When a bilayer of WSSe (S-W-Se from the bottom) on MoSSe (S-Mo-Se from the bottom) midway between AbA BaB and AbA CbC stacking (site order bottom to top, uppercase = anion, coherently strained layers) is calculated with HSE06-D3(BJ) on r2SCAN+rVV10 geometries (remark: not checked against measurements; sensitive to the layer spacing, which this method didn't relax), the ΔE relative to AbA BaB stacking is 34.95 meV per unit cell.